amorphous SiO2 with 4.1 OH per nm², etch step (*O)3Si(OH) + HF(g) + NH3(g) → (*O)2SiF(OH) + *OH + NH3(g) (HF breaking the Si-O back bond, with NH3 as the proton's relay), at a site where one Si atom starts bonded to O at 1.60, O at 1.63, O at 1.64, O at 1.64 Å, 1.45 nm² cell
functional: rev-vdW-DF2//r2SCAN+rVV10
remark: r2SCAN+rVV10 missed its lab check on barriers; a higher saddle may lie on the way; one patch of a glass that a learned potential made; one site of one small amorphous model; the saddle covers only a later part of the step; the surface is metastable, as it has a lower form
activation barrier relative to the adsorbed state: 0.89 eV
ΔETS (relative to the separated reactants): -0.92 eV

(2×1) Si(100) with one chlorine atom chemisorbed on each atom of the surface dimers, etch step Cl2(g) → Cl (on the site's neighbour Si) + Cl (on the site's own Si), with the surface's Si-Si parted (the first reaction of Cl2 near the Si-O back bond of (*O)(*Si)(*SiCl)SiCl; O inserted in one of its back bonds), lateral cell size: 1.18 nm²
functional: HSE06-D3(BJ)//r2SCAN+rVV10 with a ωB97M-V cluster correction
remark: r2SCAN+rVV10 missed its lab check on barriers; another bond may react more easily
activation barrier relative to the adsorbed reactants: 1.01 eV
ΔETS vs. isolated reactants: 0.83 eV
Ea,rev: 3.30 eV
overall barrier height (largest energy of any state relative to any preceding state): 1.01 eV